First-principles data

SiSSe [P21/c], +1% uniaxial deformation along [001]; LC-ωPBE; lowest photon energy hν with α ≥ 10 μm⁻¹ 9.113 eV; reflectance at 589 nm 9.159 %; RI at 589 nm 1.868; k (589 nm) 0.000; RI at 193 nm 2.068; k (193 nm) 0.000
Ge2Bi2Se5, two-dimensional (2D) nanosheet; hybrid DFT (HSE06); ionisation energy 5.87 eV
NbCo4Ge3 [I4/mmm]; PET-OMat-S (machine-learned potential); second-order elastic constant C44 31.40 GPa; Poisson's ratio νH in the Hill approximation 0.396; longitudinal wave velocity of the polycrystalline aggregate 5.077 km/s; polycrystalline transverse sound velocity 2.103 km/s; Debye temperature (elastic) 303.0 K
AuHSe [P-1]; rev-vdW-DF2; calculated band gap Eg 0.00 eV